Simulation summary

NbPt2 (Fd-3m) by DFT-LDA -> DOS near EF (about ±0.2 eV) 1.092 states/eV per atom
LaZnAl2Ge (I4mm) by r2SCAN+D3(BJ) -> DOS near EF (about ±0.2 eV) 0.490 states/eV per atom
ZrRhAs (P4/nmm) by HSE06 hybrid DFT -> DOS near EF (about ±0.2 eV) 0.603 states/eV per atom
NiPt2Cu3 (Pmmm) by r2SCAN meta-GGA -> DOS near EF (about ±0.2 eV) 0.600 states/eV per atom, near-EF spin polarization -42.55 %, largest local spin magnetic moment μ_spin 0.970 μB
alpha-Bi, +1.5% shear deformation between [1-100] and [11-20] by BEEF-vdW (remark: doubtful: the k-mesh, or the interpolation on it, may be too coarse) -> DOS near EF (about ±0.2 eV) 0.112 states/eV per atom
CoAg6 (R-3m) by OFR2 -> DOS near EF (about ±0.2 eV) 0.774 states/eV per atom, near-EF spin polarization -62.72 %, largest local spin magnetic moment μ_spin 1.815 μB
BaMgAg2Al (I-4m2) by HSE06 hybrid DFT -> DOS near EF (about ±0.2 eV) 0.420 states/eV per atom
VNbWRu3 (P4mm), lattice parameters set to TaNbWRu3 values by TM -> DOS near EF (about ±0.2 eV) 0.943 states/eV per atom
MnCo3Pt2Ni2 (P-4m2), at 8 gigapascals by r2SCAN+rVV10 -> DOS near EF (about ±0.2 eV) 0.552 states/eV per atom, near-EF spin polarization -50.26 %, largest local spin magnetic moment μ_spin 3.691 μB
PtPdGeSi (P4mm) by r2SCAN+SOC -> DOS near EF (about ±0.2 eV) 0.179 states/eV per atom
Fe2Al2Si (P-3m1) by r2SCAN meta-GGA -> DOS near EF (about ±0.2 eV) 0.777 states/eV per atom, Hill shear modulus 81.26 GPa, Young's modulus (Voigt–Reuss–Hill average) 210.8 GPa, elastic stiffness c11 293.9 GPa, elastic stiffness c12 157.6 GPa, elastic stiffness c13 81.93 GPa
AuPdNiGa (Pmmm) by DFT-LDA -> DOS near EF (about ±0.2 eV) 0.350 states/eV per atom, average vF 2.499 10⁵ m/s
MnIrCoSn (F-43m) by TPSS -> DOS near EF (about ±0.2 eV) 0.281 states/eV per atom, average vF 5.979 10⁵ m/s, near-EF spin polarization 83.99 %, largest local spin magnetic moment μ_spin 3.418 μB
B2 NiTi, at 8 gigapascals by DFT-LDA -> DOS near EF (about ±0.2 eV) 1.351 states/eV per atom, average vF 3.521 10⁵ m/s
V2CrFe (Fm-3m), +4.5% shear deformation between [110] and [001] by r2SCAN+rVV10 -> DOS near EF (about ±0.2 eV) 0.320 states/eV per atom, average vF 3.305 10⁵ m/s
Co3Ge2 (R-3m) by v2-sregTM -> DOS near EF (about ±0.2 eV) 0.740 states/eV per atom, near-EF spin polarization -43.04 %, largest local spin magnetic moment μ_spin 0.485 μB
Ti6O (P-31m), uniaxial [0001] strain of +2%, laterally clamped by r2SCAN+rVV10 -> DOS near EF (about ±0.2 eV) 0.731 states/eV per atom
Ti2PtAl3 (Cmmm), +4.5% shear deformation between [100] and [010] by LDA (VWN) -> DOS near EF (about ±0.2 eV) 0.699 states/eV per atom
Mn3Si (Pm-3n), lattice parameters set to Mo3Si values by OFR2 -> DOS near EF (about ±0.2 eV) 0.944 states/eV per atom, near-EF spin polarization -36.75 %, largest local spin magnetic moment μ_spin 3.350 μB [lab value: unstrained Mn3Si (Heusler type, Fm-3m): ordered moment = 2 μB (for Mn, Mn I site, approximate)]
anti-ThCr2Si2-type Gd2BiO2, ε_biax = -2% in the (001) plane by DFT (PBEsol) -> DOS near EF (about ±0.2 eV) 0.135 states/eV per atom, near-EF spin polarization -11.96 %, largest local spin magnetic moment μ_spin 6.823 μB, strain energy Es 9.108 meV atom⁻¹, mean in-plane stress σ∥ (positive = tensile) -3.712 GPa
LaMn2 (Fd-3m) by r2SCAN+rVV10 (remark: not the ground state) -> DOS near EF (about ±0.2 eV) 0.984 states/eV per atom, near-EF spin polarization -54.38 %, largest local spin magnetic moment μ_spin 3.690 μB
CoPd4Ga5 (P4/mmm) by MS-B86bl -> DOS near EF (about ±0.2 eV) 0.393 states/eV per atom, near-EF spin polarization -4.47 %, largest local spin magnetic moment μ_spin 0.914 μB
NiPdSi2 (P4mm) by HSE06 hybrid DFT -> DOS near EF (about ±0.2 eV) 0.219 states/eV per atom, average vF 7.962 10⁵ m/s
Au3In2 (Fddd) by AM05 -> DOS near EF (about ±0.2 eV) 0.298 states/eV per atom